formula & symmetry & system & expt. & theory & index of refraction n at a wavelength of 589 nm accounting for electron-hole attraction \\
\hline
GaKS2 & No. 140 & - & - & HSE06+BSE & 2.376 \\
SnInAlSrO6 & No. 146 & -2% (11-20) biaxial strain & - & HSE06+BSE & 1.945 \\
Mg5CdHfO8 & Immm & - & - & HSE06+BSE & 1.946 \\
ordered BiAl0.5Ga0.5O3 & No. 8 & - & - & HSE06+BSE & 2.378 \\
Zn2HfO4 & C2/m & +0.5% biaxial strain in the (010) plane & - & HSE06+BSE & 2.051 \\
ScInGe2O7 & No. 5 & in the unit cell of YScGe2O7 & - & HSE06+BSE & 2.047 \\
t-HfO2 & - & - & HfO2 (phase not stated): refractive index 1.95 (infrared) & HSE06+BSE & 2.300 \\
Mg2ZnO3 & I4/mmm & at 16 GPa & - & HSE06+BSE & 1.861 \\
ordered Hf0.5Zr0.5O2 & No. 13 & - & - & HSE06+BSE & 2.094 \\
LiNbO3-type ZnGeO3 & R3c & +5.4% shear strain between [1-100] and [11-20] & - & HSE06+BSE & 2.080 \\
Hf2PbSrO6 & No. 44 & - & - & HSE06+BSE & 2.415 \\
ScAlN2 & R-3m & - & - & HSE06+BSE & 2.840 \\